Calculated properties

crystal, space group, case, theory, result
V3GeC, Cmcm, (130) surface, r2SCAN meta-GGA, electron work function 4.53 eV
MgRhP, P21/c, -, "r2SCAN+rVV10, with independent particles", extinction coefficient k of the film at 365 nm 2.35; refractive index n of the film at 365 nm 2.65
ZnNiGeO₄, "P4₁22, no. 91", -, "harmonic phonons (r2SCAN+U, with PBEsol+U's Born charges)", r2SCAN+U frequency of the lowest zone-center optical mode (imaginary reported as negative) 126 cm-1; highest Γ-point phonon frequency without LO-TO splitting (r2SCAN+U) 727 cm-1; wavenumber of the softest cell-doubling mode from r²SCAN+U (negative when imaginary) 79 cm-1; r2SCAN+U most negative phonon frequency (0 if no imaginary modes) 0 cm-1; upper limit of the r²SCAN+U phonon spectrum 727 cm-1; average vibrational frequency from r2SCAN with a Hubbard U correction 385 cm-1
ZrNbTc, "P4/nmm, no. 129", -, r2SCAN meta-GGA, cell volume per atom 18.0 Å³ per atom